Calculated properties

According to r²SCAN, Sr2Ag4Zn3Al (P-4m2) has a ⟨q_Bader⟩(Sr) of 1.41 e, a ⟨q_Bader⟩(Ag) of -0.87 e, a ⟨q_Bader⟩(Zn) of -0.05 e and a ⟨q_Bader⟩(Al) of 0.83 e.